{"formula": "4H-SiC", "sg": "P63mc", "case": "Ca on Si's site, 4H polytype, quasi-cubic (k) Si site, charge +1, 3 unpaired electrons, no free-carrier scattering, 1e20 defects/cm³", "xc": "HSE06 (partly with r²SCAN force constants) + T-matrix and Boltzmann transport", "remark": "the same calculation in r2SCAN missed its lab check on dopants that give free carriers; the defect's scattering is probably a little low; leaves out scattering by the defect's spin or reorientation; from a small supercell, whose images affect the defect strongly", "lattice thermal conductivity at 300 K (perpendicular to c) [W/(m K)]": 169, "lattice thermal conductivity at 300 K (along c) [W/(m K)]": 146}
{"formula": "diamond (carbon)", "case": "Sc_C defect, charge -1, no free-carrier scattering", "xc": "r²SCAN + T-matrix and Boltzmann transport", "remark": "this method missed its lab check on dopants that give free carriers; may not be converged in the phonon mesh; rough, as it's largely extrapolated to long waves", "lattice thermal conductivity at 300 K (1e21 defects/cm³) [W/(m K)]": 114}
{"formula": "monoclinic gallium oxide", "case": "F_i defect, charge -1, no free-carrier scattering, 1e20 defects/cm³, averaged over directions", "xc": "PBEsol (partly with r²SCAN force constants) + T-matrix and Boltzmann transport", "remark": "the same calculation in r2SCAN missed its lab check on dopants that give free carriers; the defect's scattering is probably a little low", "lattice thermal conductivity at 300 K (with only the defect's force-constant change, as if it had no mass) [W/(m K)]": 14.9}
{"formula": "rutile germanium dioxide", "sg": "P42/mnm", "case": "Ga_Ge defect, charge -1, no free-carrier scattering, 1e20 defects/cm³, averaged over directions", "xc": "HSE06 (partly with r²SCAN force constants) + T-matrix and Boltzmann transport", "remark": "the same calculation in r2SCAN missed its lab check on dopants that give free carriers", "lattice thermal conductivity at 300 K (with only the defect's mass change) [W/(m K)]": 52.4}